Task: estimate the PBE0-D3(BJ) on r2SCAN+rVV10 geometries result for the reaction Nb-O + NH3 → Nb-NH2 + H-O of one molecule with one Nb-O bond in Nb2O5 glass (minimum encountered when sampling such bonds) (remark: the same calculation in r2SCAN+rVV10 missed its lab check on reaction energies; a learned potential made the glass; the search is unsure in glasses with a metal).
Answer: reaction energy relative to the gas-phase molecule and the pristine glass (negative = exothermic) -1.17 eV

Task: estimate the HSE06 on r2SCAN geometries result for an excess Ni atom in non-crystalline Si2N2O (defect charge 0, ensemble average over cells) (remark: not checked against measurements; a learned potential made the glass; an electronic state is unsure).
Answer: ΔE‡ for 10 Å migration from the lowest-energy site 2.31 eV

Q: What does DFT (r2SCAN) give for an O atom (bonded to 2 Ga and 1 Zn; 3.73 Å from the defect) at an O vacancy holding two H (charge 0; as two H on metals; the missing O was bonded to 4 Zn; nearest metals Zn at 1.6 Å, Zn at 1.8 Å, Zn at 2.3 Å, Zn at 2.6 Å and Zn at 3.4 Å) in gallium zinc oxide (amorphous, 1 Ga per 2 Zn) (remark: such values missed their lab check; a learned potential made the glass)?
A: The ¹⁷O C_Q is 4.74 MHz and the quadrupolar asymmetry parameter η_Q is 0.65.

Task: estimate the HSE06 on r2SCAN geometries result for an H atom (neighbours Zn at 1.75 Å (which has 3 O), Zn at 1.77 Å (3 O); nearest O at 2.56 and 2.71 Å) at an O vacancy with one H 2.1 Å away (charge 0; as H on metal; the missing O was bonded to 2 In and 1 Zn; the metals nearest to the vacant site are In at 2.1 Å, In at 2.1 Å, Zn at 2.4 Å, Zn at 3.6 Å and Zn at 3.6 Å) in amorphous InGaZnO4 of low density (5.53 g/cm³) (remark: a learned potential made the glass; the structure isn't a minimum in HSE06; it may ionize in a larger cell; this form is never the stable one in HSE06).
Answer: integrated s spin density within the atom's PAW sphere 0.015 electrons

Q: What does DFT-PBEsol give for GaN:Zn,Ge (8.33 and 8.33 cat%, respectively), layered hexagonal structure with the layers fixed flat (fully relaxed Ga40Zn4Ge4N48 supercell, one special quasi-random structure) (remark: not checked against measurements)?
A: The cell parameter a is 3.309 angstrom and the c is 4.716 angstrom.

Task: estimate the rev-vdW-DF2 result for the reaction SiH3Cl* → SiH3* + Cl* on Si-terminated CoSi2(111) precovered with 3.4 (EtCp) per nm² (1.49 nm² cell) (remark: not checked against measurements; the layer rearranges into a lower form than its reference; the surface itself rearranges; the layer has a lower arrangement that the search missed).
Answer: reaction energy for separately adsorbed reactants and products -0.20 eV

Q: What does r2SCAN-D4//ωB97X-D3(BJ) give for the gas-phase dissociative electron attachment e⁻ + IrCp(vtms)(CO) → Ir(vtms)(CO) + Cp⁻ (vtms: vinyltrimethylsilane) (remark: not checked against measurements)?
A: The thermochemical onset at 0 K is 2.23 eV.

Task: estimate the RPBE result for Mn at the Σ5 (001) twist grain boundary in bcc Mo (solute concentration at the boundary of 1 atom/0.99 nm²) (remark: the same calculation in r2SCAN missed its lab check).
Answer: energy change on moving the solute from a substitutional site in bulk Mo to the most stable segregation site -0.57 eV

Task: estimate the HSE06 on r2SCAN geometries result for the N knock-on in BN (F-43m) (184-atom simulation box at 0 K, individual trajectory at recoil energy 32.6 eV, 4 bonded B neighbours, impulse along [0.75 0.4 1] at 54° to the direction towards one of them, N atom 2.4 Å forward along the recoil axis and 0.9 Å off it) (remark: not checked against measurements).
Answer: trajectory's peak potential energy above that of the defect-free crystal 26.58 eV

Task: estimate the r2SCAN+rVV10 result for the reaction O-H* + FeCp2 → O-Fe(C5H5)* + CpH (first ligand exchange) on hydroxylated monoclinic HfO2(-111), with 2.3 terminal OH and 2.3 bridging OH per nm² (1.31 nm² cell).
Answer: zero-point energy correction to the adsorption energy before reaction 0.01 eV and ZPE correction to the reaction energy, separated reactants → separated products -0.09 eV

Task: estimate the B3LYP-D4/C-PCM result for the second intermediate in the aqueous cleavage of the Si-N bond of SiF3-N(SiH3)2 (a cluster model of silicon nitride) by water (helped by acetic acid) (3 further explicit waters, etchant at 1 mol/L, associative path; at this point: adduct).
Answer: silicon–nitrogen separation along the bond to the leaving group 1.741 angstrom, Si–O bond distance (new bond) 1.674 angstrom and angle θ between the newly formed bond and the bond to the leaving group (LG) 123 °

Task: estimate the HSE06 on r2SCAN geometries result for an extra Ge atom in organosilicate glass (SiCOH) with one methyl group to each Si (charge +2, Fermi level at mid-gap, mean over cells' lowest sites) (remark: not checked against measurements; the glass is a bond-switching model).
Answer: insertion energy relative to an isolated Ge atom 0.82 eV

Task: estimate the hybrid DFT (HSE06) result for an O vacancy near an interface of the Al2O3/SiO2/Si(001) stack (depth 2.6 Å in a-SiO2 from interface 4, the lower face of Si(001), with 2 Si nearest neighbours) (remark: one site in one model).
Answer: net spin moment, q = 0 0.00 Bohr magnetons and shortest Si–Si internuclear distance across the vacancy with defect charge q = 0 2.35 angstrom

Task: estimate the HSE06-D3//r2SCAN+rVV10 result for N adatom on clean GaP(110) (adsorbate density 0.80 nm^-2) (remark: the same calculation in r2SCAN+rVV10 missed its lab check; a bond of the surface opens).
Answer: adsorption energy, negative when adsorption is favourable -3.47 eV and adsorption energy per half N2 molecule consumed, free N2 as reference 1.44 eV

Task: estimate the DFT-PBEsol result for diffusion of the pair of substitutional Ti and a vacancy on Al sites along the Σ5 (210)[001] symmetric tilt grain boundary in L12 Al3Sc (remark: not checked against measurements; not relaxed in its magnetic state).
Answer: segregation energy of the defect from the Al3Sc lattice interior (negative = trapped at the boundary) -1.26 eV

Task: estimate the DFT (r2SCAN) result for B on Si's site next to interstitial O in zinc-blende SiGe (F-43m) (an ordered alloy, charge -1, C1 but nearly Cs symmetry, local vibrational mode: the 6th highest of 6, mostly of atoms other than the defect's O and B) (remark: the structure may be metastable in r2SCAN).
Answer: kinetic energy fraction of the mode localized on a Si neighbor at 1.60 Å from the defect O 0.60 and kinetic energy distribution (KED) fraction for one germanium atom in the vicinity of the defect 0.10

Q: What does DFT (r2SCAN) give for Pt on Ga's site in Ga3AlP4 (P-43m) (an ordered alloy)?
A: The Bader charge of the Pt atom in charge state +2 is -0.24 e, the Bader charge of the Pt atom in charge state -2 is -0.42 e and the Bader charge of the Pt atom in charge state -3 is -0.55 e.

Task: estimate the PBEsol ΔSCF on r2SCAN+rVV10 geometries result for an N atom (bonded to 2 C and Si, and to Ti of the surface) of intact adsorbed trimethyl(pyrrolidino)silane on hydroxylated anatase TiO2(001) slab with 4.7 terminally bound OH per nm² of surface (0.78 nm⁻² coverage) (remark: its lab check passed, but had no case like this; the real surface's full reconstruction is left out; at best metastable, as a reacted form is lower).
Answer: E_B(N 1s) (adsorbate-free surface E_vac = 0, calibrated to one experimental line) 403.99 eV

Task: estimate the DFT (r2SCAN) result for c-SrTiO3:La (Pm-3m) with La_Sr on 12.5% of Sr sites, 2.1×10²¹ cm⁻³ (periodic dopants in the neutral charge state, lattice vectors of the r2SCAN-relaxed undoped host, spin-orbit effects omitted) (remark: not checked against measurements; forms that distort the whole host were lower).
Answer: free-electron count per dopant 1

Task: estimate the B3LYP-D4/C-PCM with 12 explicit outer waters result for the aqueous [B(C2H4NO2)(C2H5NO2)(OH)2] complex (tetrahedral, singlet, ligand bound by 1 amine N and 1 carboxyl O, protonated at amine N; ligand, in any protonation state: glycinate).
Answer: mean B–O_carboxyl distance 1.527 angstrom, ⟨r(B–N_amine)⟩ 1.612 angstrom, d_avg(B–OH) 1.429 angstrom, number of solute–H···OH₂ hydrogen bonds to the outer waters 4 and total number of HBs accepted from the outer solvating waters 4

Task: estimate the r2SCAN molecular dynamics result for one impact of a neutral 25 eV Ne atom on uncovered W(110) substrate (incident perpendicular to a 0 K slab, targeted 0.1 Å from the uppermost W atom, undeflected path passing 0.10 Å from a top W atom and 1.48 Å from one 2.1 Å below the top, depths positive below and negative above the uppermost host atom) (remark: one trajectory, not a mean).
Answer: depth of the incident particle at 27.3 fs -2.05 angstrom, depth of the incident particle at 32.4 fs -2.69 angstrom and depth of the incident particle at 37.4 fs -3.34 angstrom

Task: estimate the hybrid DFT (HSE06) result for interstitial vanadium in bixbyite In2O3 (lowest-energy structure on the migration pathway) (remark: the supercell may bias an open shell's anisotropy; not checked against measurements).
Answer: min eig(P_ij), elastic dipole tensor, q = +3, E_F − E_VBM = 0 (positive for expansion) 8.8 eV, intermediate principal double-force moment of the defect (elastic dipole, positive = expansive), charge +3, Fermi level at the top of the valence band 10.8 eV and elastic dipole tensor, max. principal value (q = +3, E_F at VBM, > 0 for expansion) 16.5 eV

Q: What does r2SCAN+rVV10 give for an O vacancy near the interface of SiO2 on the polar faces of Al0.25Ga0.75N (1.1 Å into the amorphous SiO2 from interface 2, the N face, (000-1), of Al0.25Ga0.75N against SiO2, total charge 0, reaction: Si-Si + H2O → Si-OH + H-Si) (remark: one path at one site in one model; the bonds that change differ from those named; an end point may not be fully relaxed; more than one step, with one saddle converged; the reactants have a lower arrangement; not checked against measurements)?
A: The E_TS − E_IS is 1.66 eV.

Q: What does ωB97M-V/SMD//B3LYP-D4 give for HF/H3PO4-mediated aqueous cleavage of the B-O bond, borosilicate glass cluster model BF2-OSi(OH)3 (1 M pre-complexed etchant, +3 explicit H2O, associative route) (remark: this method missed its lab check; rough, as its top isn't a saddle)?
A: The largest free energy barrier at 25 °C measured from the reactants or any preceding minimum is 81.7 kJ/mol and the common logarithm of the transition-state theory (TST) rate per bond per second with 1 molar pre-associated etchant at 25 °C is -1.5.